Rb2LuIO6 (Fm-3m) | DD-r²SCANH with spin-orbit coupling | E_g^dir − E_g (DD-r2SCANH) 0.00 eV
O6 Pa2 Sr1 (I4/mmm) | DD-r²SCANH with spin-orbit coupling | E_g^dir − E_g (DD-r2SCANH) 0.00 eV
kyawthuite (bismuth antimonate) (C2/c) | DD-r²SCANH with spin-orbit coupling | E_g^dir − E_g (DD-r2SCANH) 0.10 eV
Cd1 K2 N12 (I4̄) | DD-r²SCANH with spin-orbit coupling | E_g^dir − E_g (DD-r2SCANH) 0.00 eV
F2 Na5 O4 V1 (P2₁) | DD-r²SCANH | E_g^dir − E_g (DD-r2SCANH) 0.00 eV
Hf1 Na1 O8 Ta1 W1 (I4̄) | DD-r²SCANH with spin-orbit coupling | E_g^dir − E_g (DD-r2SCANH) 0.03 eV
lutetium oxide chloride (Amm2) | DD-r²SCANH with spin-orbit coupling | E_g^dir − E_g (DD-r2SCANH) 0.00 eV
SrTi2O5 (Pmmn) | DD-r²SCANH with spin-orbit coupling | E_g^dir − E_g (DD-r2SCANH) 0.00 eV
Cl3 Cs1 Li2 (P4̄m2) | DD-r²SCANH with spin-orbit coupling | E_g^dir − E_g (DD-r2SCANH) 0.03 eV
stronalsite (Na₂SrAl₄Si₄O₁₆) | DD-r²SCANH with spin-orbit coupling | E_g^dir − E_g (DD-r2SCANH) 0.00 eV
dimagnesium silicate (I4̄2d) | DD-r²SCANH | E_g^dir − E_g (DD-r2SCANH) 0.05 eV
BaPa2O6 (P-3m1) | DD-r²SCANH with spin-orbit coupling | E_g^dir − E_g (DD-r2SCANH) 0.12 eV
calcium oxyapatite (Ca₁₀O(PO₄)₆) | DD-r²SCANH | E_g^dir − E_g (DD-r2SCANH) 0.00 eV
MgF₂·5H₂O (Pbcn) | DD-r²SCANH | E_g^dir − E_g (DD-r2SCANH) 0.00 eV
potassium aluminum tetrafluoride (P4/mmm) | DD-r²SCANH | E_g^dir − E_g (DD-r2SCANH) 0.44 eV
Be1 Mg2 Se4 Zn1 (I4̄) | DD-r²SCANH with spin-orbit coupling | E_g^dir − E_g (DD-r2SCANH) 0.00 eV
KAuF4 (I4/mcm) | DD-r²SCANH with spin-orbit coupling | E_g^dir − E_g (DD-r2SCANH) 0.01 eV
calcium dioxide (C2/c) | DD-r²SCANH | E_g^dir − E_g (DD-r2SCANH) 0.69 eV
ordered BSe₀.₂S₀.₈ (C2/m) | DD-r²SCANH with spin-orbit coupling | E_g^dir − E_g (DD-r2SCANH) 0.19 eV
Al2Si3O8F2 (P1) | DD-r²SCANH | E_g^dir − E_g (DD-r2SCANH) 0.00 eV
Be1 O8 Si1 V2 (C2) | DD-r²SCANH | E_g^dir − E_g (DD-r2SCANH) 0.07 eV
magnesium thioaluminate (R3m) | DD-r²SCANH | E_g^dir − E_g (DD-r2SCANH) 0.77 eV
B1 Ba1 O4 Y1 (P6̄m2) | DD-r²SCANH with spin-orbit coupling | E_g^dir − E_g (DD-r2SCANH) 0.00 eV
K2PtC2 (P-3m1) | DD-r²SCANH with spin-orbit coupling | E_g^dir − E_g (DD-r2SCANH) 0.03 eV
NaCl-type rubidium iodide | DD-r²SCANH with spin-orbit coupling | E_g^dir − E_g (DD-r2SCANH) 0.00 eV
Cs2LuAlO4 (P21) | DD-r²SCANH with spin-orbit coupling | E_g^dir − E_g (DD-r2SCANH) 0.00 eV
thorium orthogermanate (P4/nbm) | DD-r²SCANH with spin-orbit coupling | E_g^dir − E_g (DD-r2SCANH) 0.14 eV
Ba2 Nb1 O6 Tl1 (C2/m) | DD-r²SCANH with spin-orbit coupling | E_g^dir − E_g (DD-r2SCANH) 0.28 eV
Br6 O1 Sr4 (P6₃mc) | DD-r²SCANH with spin-orbit coupling | E_g^dir − E_g (DD-r2SCANH) 0.00 eV
Rb3VSe4 (Pnma) | DD-r²SCANH with spin-orbit coupling | E_g^dir − E_g (DD-r2SCANH) 0.00 eV
calcium tetrafluoroberyllate (Cmcm) | DD-r²SCANH | E_g^dir − E_g (DD-r2SCANH) 0.26 eV
orthorhombic magnesium germanium nitride (Pna2₁) | DD-r²SCANH with spin-orbit coupling | E_g^dir − E_g (DD-r2SCANH) 0.00 eV